Calculated properties

monoclinic Pt₂S₂SeTe (space group P2₁/m), Cl on the S site (site 1 of 2), 1/8 substitution by MACE-MPA-0+D3(BJ) (machine-learned potential) => substitution energy 0.30 eV
orthorhombic copper metagermanate (space group Pmma), Cl on the O site (3-fold site), 1/24 substitution by r2SCAN+D3(BJ)-ATM (remark: not the ground state; doubtful: it includes the strain energy of another functional's geometry) => substitution energy 1.66 eV
orthorhombic CdSnGeO₄ (space group Pmc2₁), Si on the Ge site, 1/4 substitution by DFT (PBEsol) => substitution energy -0.90 eV
Hf2Zr2S5Te3, As substituting for S (site 3 of 5) in a sheet, 1 in 15 by MACE-MPA-0 (machine-learned potential) => substitution energy 2.17 eV
Y3Pd2 (space group R-3), Hf substituting for Y (10-fold site), 1 in 18 by SG4 (remark: doubtful: it includes the strain energy of another functional's geometry) => substitution energy 0.61 eV
TaWGe (space group P31m), Nb substituting for Ta, 1 in 9 by r2SCAN+SOC => substitution energy -0.15 eV
rhombohedral ZnWF₆ (space group R3̄), Fe on the W site, 1/4 substitution by DFT (r2SCAN) => substitution energy -5.19 eV
Cd3PCl3 (space group Pm), Al substituting for Cd (site 2 of 3), 1 in 12 by hybrid DFT (HSE06) => substitution energy 0.45 eV
Hf2ZrSnSe8 (space group P2/m), As substituting for Se (site 3 of 4), 1 in 16 by r2SCAN+D3(BJ)-ATM => substitution energy 1.85 eV
D022 TaAl3 (space group I4/mmm), Sb substituting for Al (site 1 of 2), 1 in 27 by DFT (PBEsol) => substitution energy 2.08 eV
orthorhombic lanthanum copper oxide, Ba on the La site, 1/8 substitution by DFT (r2SCAN) (remark: doubtful: a missing or small moment may come from starting with too little spin, or none) => substitution energy 2.44 eV
tetragonal Sc₄RuAg (space group P4/mmm), Pt on the Ru site, 1/4 substitution by PET-MAD-S 1.6 (machine-learned potential) => substitution energy -1.33 eV
orthorhombic HfPd₂Cu (space group Pmmn), Ti on the Hf site, 1/8 substitution by DFT (r2SCAN) => substitution energy 0.50 eV
hexagonal ZrWMo₂S₈ (space group P6̄m2), Re on the Mo site, 1/6 substitution by MACE-MPA-0 (machine-learned potential) (remark: doubtful: it includes the strain energy of another functional's geometry) => substitution energy 1.26 eV
orthorhombic SbAsS₃ (space group Pnma), Cl on the S site (2-fold site), 1/24 substitution by r2SCAN+D3(BJ) (remark: doubtful) => substitution energy -0.10 eV
B1 tantalum(IV) carbide, Cd on the Ta site, 1/27 substitution by r2SCAN+SOC => substitution energy 4.99 eV